DFT results

Calculations on As substituting for Sb in BaMg2Sb2 [C2/c] (1 in 16) with PBEsol yield a lattice constant a of 11.37 Å, a lattice constant b of 8.353 Å, a lattice constant c of 8.054 Å, a mean distance from the doped site to its 4 nearest neighbours of 2.658 Å and a change in volume per atom of -0.913 %. Calculations on Bi at the Zr position (13-fold site) in triclinic zirconium zinc nitride (Zr6ZnN) [P-1] (sublattice concentration 1/18) with r²SCAN yield a lattice constant a of 5.102 Å, a lattice constant b of 5.906 Å, a lattice constant c of 5.893 Å, a mean distance from the doped site to its nearest neighbour of 2.878 Å and a change in volume per atom of 1.527 %. With PBEsol, we obtain for monoclinic manganese gold selenide (MnAuSe4) [P2/m] a lattice constant a of 4.898 Å, a lattice constant b of 3.619 Å, a lattice constant c of 7.026 Å and a β of the conventional cell of 91.60 °. With r²SCAN, we obtain for hexagonal magnesium antimonide (Mg7Sb) [P-6m2] a lattice constant a of 6.310 Å and a lattice constant c of 5.239 Å.